* V4C3N (Pm-3m), on the lattice of Ti4C3N: DFT (PBE) electronic density of states near the Fermi level (within about 0.2 eV) 0.714 states/eV per atom, maximum spin magnetic moment on a single atom 0.000 μ_B
* Ga5PSb4 (I-4): PET-MAD-S 1.6 (machine-learned potential) formation energy -0.27 eV/atom
* ZnO (F-43m), -2% biaxial strain in the (111) plane: GW (G0W0 from PBE) calculated band gap 1.69 eV; vs observed: unstrained ZnO (zinc blende, F-43m): band gap 3.27 eV
* KScTi2O6 (P4/mmm, #123): DFT (r2SCAN) atomic volume 11.3 A^3/atom